Calculated properties

Q: What does r2SCAN+D3(BJ)-ATM give for ScInWO₆ (P3̄1c, #163)?
A: The atomic volume is 12 A^3/atom.

Q: What does HSE06 give for Li₃Ga (Fm3̄m, #225) (-3.6% biaxial strain in the (110) plane) (remark: without LO-TO splitting)?
A: The ω_max(Γ) is 435 cm-1.

Task: estimate the PBEsol result for SrMg₂P₂ (P3̄m1, #164).
Answer: ΔE_f -1.0 eV/atom

Q: What does PBEsol give for YScIn2N4 (R-3m)?
A: The minimum optical phonon frequency ω_min at the Γ point (imaginary modes negative) is 85.26 cm-1, the one-third of the trace of the high-frequency dielectric tensor is 9.032 and the mean long-wavelength refractive index is 3.005.